Computed values

titanium dioxide (TiO2) (space group Pnma); DFT-PBEsol; harmonic average of the effective mass of holes over crystal directions 2.974 m_0; vs experimental value: TiO2 (anatase, I41/amd): hole mass = 0.8 m_e (298 K)